Calculated properties

Crystal & System & Functional & Remark & Result \\
\hline
loss of one H atom from adsorbed CH$_3$CHC(O)CHCHCCH to the Mo(110) surface, leaving CH$_2$CHC(O)CHCHCCH* and H* & - & harmonic transition-state theory on RPBE//rev-vdW-DF2 & - & log10(k$_f$/s⁻¹) at 200 °C 8.5; log10(k$_f$/s⁻¹) at 300 °C 9.2; log10(k$_f$/s⁻¹) at 400 °C 9.7; log10 k$_b$ (s⁻¹ per site, unit coverages) at 300 °C 5.3 \\
reaction Ru(PhEt)(chd)* + O* → Ru(PhEt)* + cyclo[CH(O)CH2CH2CHCHCH]* on Ru(0001) & PhEt: ethylbenzene, chd: 1,3-cyclohexadiene & harmonic transition-state theory on r2SCAN+rVV10//rev-vdW-DF2 & the same calculation in rev-vdW-DF2 missed its lab check on barriers; the path may rise further; only an estimate, as no saddle converged & log10 of the forward reaction rate per site in s⁻¹ at unit coverages and 200 °C 0.7; log10 of the forward reaction rate per site in s⁻¹ at unit coverages and 300 °C 2.8; log10 of the forward reaction rate per site in s⁻¹ at unit coverages and 400 °C 4.3; log10 k$_b$ (s⁻¹ per site, unit coverages) at 300 °C -9.2 \\
reaction of adsorbed C$_6$H$_6$ with adsorbed O to form adsorbed cyclic CCHCHCHCHCH and adsorbed OH on Rh(111) & - & harmonic transition-state theory on rev-vdW-DF2 & this method missed its lab check on barriers & log10 of the forward reaction rate per site in s⁻¹ at unit coverages and 200 °C -3.6; log10 of the forward reaction rate per site in s⁻¹ at unit coverages and 300 °C -0.6; log10 of the forward reaction rate per site in s⁻¹ at unit coverages and 400 °C 1.5; log10 k$_b$ (s⁻¹ per site, unit coverages) at 300 °C 6.4 \\
loss of one H atom from adsorbed N$_2$H$_4$ to the Ir(211) surface, leaving NH$_2$NH* and H* & - & harmonic transition-state theory on rev-vdW-DF2 & this method missed its lab check on barriers & log10(k$_f$/s⁻¹) at 200 °C 7.8; log10(k$_f$/s⁻¹) at 300 °C 8.6; log10(k$_f$/s⁻¹) at 400 °C 9.3; log10 k$_b$ (s⁻¹ per site, unit coverages) at 300 °C 3.5; log10 of the reactive uptake coefficient per gas-surface collision at T = 300 °C 0.0 \\
reaction Ti(CH3CH(CH3)O)4* → Ti(CH3CH(CH3)O)3* + CH3CH(CH3)O* on N/Ti-terminated TiN(100) & - & harmonic transition-state theory on rev-vdW-DF2 & this method missed its lab check on barriers & log10(k$_f$/s⁻¹) at 200 °C -2.9; log10(k$_f$/s⁻¹) at 300 °C 0.0; log10(k$_f$/s⁻¹) at 400 °C 2.0; log10 k$_b$ (s⁻¹ per site, unit coverages) at 300 °C 7.9; log10 of the reactive uptake coefficient per gas-surface collision at T = 300 °C 0.0 \\
splitting of surface-bound NH into adsorbed hydrogen and nitrogen atoms on Cu(111) & - & harmonic transition-state theory on RPBE//rev-vdW-DF2 & - & log10(k$_f$/s⁻¹) at 200 °C -7.8; log10(k$_f$/s⁻¹) at 300 °C -4.1; log10(k$_f$/s⁻¹) at 400 °C -1.5; log10 k$_b$ (s⁻¹ per site, unit coverages) at 300 °C 6.1 \\
surface reaction HI* + Cl* → HCl* + I* on the W(110) surface & - & harmonic transition-state theory on r2SCAN+rVV10//rev-vdW-DF2 & the same calculation in rev-vdW-DF2 missed its lab check on barriers & log10 of the forward reaction rate per site in s⁻¹ at unit coverages and 200 °C 10.5; log10 of the forward reaction rate per site in s⁻¹ at unit coverages and 300 °C 10.9; log10 of the forward reaction rate per site in s⁻¹ at unit coverages and 400 °C 11.1; log10 k$_b$ (s⁻¹ per site, unit coverages) at 300 °C 9.8 \\
SiClN(CH$_3$)$_2$* → N(CH$_3$)$_2$* + SiCl* on Co/Si-terminated CoSi(100) & - & harmonic transition-state theory on r2SCAN+rVV10//rev-vdW-DF2 & the same calculation in rev-vdW-DF2 missed its lab check on barriers; the slab's lower magnetic state isn't used & log10(k$_f$/s⁻¹) at 200 °C 0.2; log10(k$_f$/s⁻¹) at 300 °C 2.5; log10(k$_f$/s⁻¹) at 400 °C 4.2; log10 k$_b$ (s⁻¹ per site, unit coverages) at 300 °C 4.8 \\